Simulation summary

Q: What does r2SCAN+rVV10, from the Fermi surface give for orthorhombic Sr2Ni5Si3 (Ibam)?
A: The mean plasma energy ħω_p is 3.17 eV.

Task: estimate the r2SCAN, from the Fermi surface result for Hf2Nb3H3 (P4/nmm).
Answer: mean plasma energy ħω_p 5.07 eV

Task: estimate the r2SCAN, from the Fermi surface result for hexagonal LaZnPb (P6_3/mmc).
Answer: mean plasma energy ħω_p 1.04 eV

Q: What does r2SCAN+rVV10, from the Fermi surface give for monoclinic La3Ge2IBr2 (C2/m)?
A: The mean plasma energy ħω_p is 1.76 eV.

Q: What does r2SCAN, from the Fermi surface give for orthorhombic BaTc4P2 (Cmmm)?
A: The mean plasma energy ħω_p is 3.82 eV.

Task: estimate the r2SCAN+rVV10, from the Fermi surface result for orthorhombic Ca3SnN (Pnma).
Answer: mean plasma energy ħω_p 3.04 eV

Q: What does r2SCAN, from the Fermi surface give for cubic Nb13Pt3 (Fm-3)?
A: The mean plasma energy ħω_p is 2.52 eV.

Q: What does r2SCAN, from the Fermi surface give for FeNi3N (Pm-3m)?
A: The mean plasma energy ħω_p is 3.56 eV.

Task: estimate the r2SCAN+rVV10, from the Fermi surface result for Pb4Ta2TeSe3 (R3m).
Answer: mean plasma energy ħω_p 4.38 eV

Q: What does r2SCAN+rVV10, from the Fermi surface give for orthorhombic SrTe2Cl (Cmcm)?
A: The mean plasma energy ħω_p is 6.49 eV.

Task: estimate the r2SCAN, from the Fermi surface result for Lu3Sc3Ru2 (C2).
Answer: mean plasma energy ħω_p 1.65 eV

Task: estimate the r2SCAN, from the Fermi surface result for hexagonal Hf3Mo3GeAs2 (P-62m).
Answer: mean plasma energy ħω_p 2.38 eV

Q: What does PBE, from the Fermi surface give for orthorhombic ScReB2 (Pnma)?
A: The mean plasma energy ħω_p is 1.33 eV.

Task: estimate the r2SCAN, from the Fermi surface result for hexagonal Sc5Si3 (P6_3/mcm).
Answer: mean plasma energy ħω_p 1.79 eV

Task: estimate the r2SCAN+rVV10, from the Fermi surface result for tetragonal CaCuZnSi2 (I-4m2).
Answer: mean plasma energy ħω_p 4.96 eV

Q: What does r2SCAN, from the Fermi surface give for LaPt3B (P4mm)?
A: The mean plasma energy ħω_p is 3.60 eV.

Q: What does r2SCAN, from the Fermi surface give for rhombohedral K2MoAs2 (R-3)?
A: The mean plasma energy ħω_p is 1.86 eV.

Task: estimate the r2SCAN, from the Fermi surface result for HfBe12 (I4/mmm).
Answer: mean plasma energy ħω_p 5.46 eV

Task: estimate the r2SCAN, from the Fermi surface result for orthorhombic YNbCo2Ge2Si2 (Immm).
Answer: mean plasma energy ħω_p 2.62 eV

Q: What does r2SCAN+rVV10, from the Fermi surface give for Pd2Ga (Pnma)?
A: The mean plasma energy ħω_p is 4.75 eV.

Task: estimate the r2SCAN, from the Fermi surface result for orthorhombic Y5AlGe2 (Cmcm).
Answer: mean plasma energy ħω_p 0.98 eV

Q: What does r2SCAN+rVV10, from the Fermi surface give for trigonal Li4B3C (P-3m1)?
A: The mean plasma energy ħω_p is 5.75 eV.

Task: estimate the a sum over the Fermi surface (r2SCAN on LDA's structure, without spin-orbit coupling) result for orthorhombic Mo3NiB3 (Cmcm).
Answer: mean plasma energy ħω_p 3.88 eV, smallest principal plasma frequency 3.59 eV, largest principal plasma frequency 4.05 eV, rms Fermi velocity 4.10 10⁵ m/s, ρλ product 14.6 10⁻¹⁶ Ω m² and (ρλ)_min (best transport axis) 13.5 10⁻¹⁶ Ω m²

Task: estimate the PBE, from the Fermi surface result for tetragonal Y2Ag2Cd (I4/mmm).
Answer: mean plasma energy ħω_p 2.94 eV